Simulation summary

When the band of the bend of SiH bonded to three Si (2 modes per cell) at the reacting site after the step SiH4(g) → SiH3* + H* (at neighbouring atoms of two dimers in one row (bare Si and bare Ge)) on adsorbate-free Si(001)-(2x1) (2.4 nm² cell) is calculated with PBEsol (remark: not checked against measurements; the product may have lower forms), the infrared intensity (per cell, field normal to the surface) is 0.1 km/mol.

We ran r²SCAN+rVV10 on the band of the Si-O stretch of OH bonded to Si (mixed with the motion of the slab's own bonds; the higher in wavenumber of 2 such; one mode per cell) at the reacting site after the step O-SiH2I* + H2O → O-SiH2(OH)* + HI (earlier: SiH2I2 binds at O-H and loses I as HI) on alpha-cristobalite SiO2 (101) surface carrying 4.9 × 10¹⁴ single silanols/cm² (1.6 nm² cell) (remark: not checked against measurements; the product may have lower forms) and found that its infrared intensity (per cell, field normal to the surface) is 110 km/mol.